First-principles data

Formula & Symmetry & Case & Method & Remark & Result \\
\hline
aluminum antimonide AlSb & F-43m & ε_biax = +4.5% in the (111) plane, all other strains zero & DFT (PBEsol) & - & minimum optical phonon frequency ω_min at the Γ point (imaginary modes negative) 276.1 cm^-1 \\
TlSe-type TlInS2 & I4/mcm & +4.5% shear strain between [001] and [100] & PET-OMAD-S (machine-learned potential) & without LO-TO splitting & ω_max(Γ) 329 cm^-1 \\